With r2SCAN meta-GGA, we obtain for a (110) slab of FeGaMn2 (thickness ≈ 8 Å, Al substituted for the outermost Ga) (remark: doubtful) an E_vac − E_F of 4.72 eV.
Calculations on the AuFe2Pt(110) surface (P4/mmm) (thickness t = 7.6 Å) with rMS-RPBEl yield an E_vac − E_F of 4.78 eV.
With r2SCAN+SOC, we obtain for the PtScY(10-10) surface (P-62m) (thickness t = 12.2 Å) an E_vac − E_F of 2.86 eV.
Calculations on the Nb3Se4(0001) surface (P63/m) (thickness t = 3.4 Å) with MS0 yield an E_vac − E_F of 4.47 eV.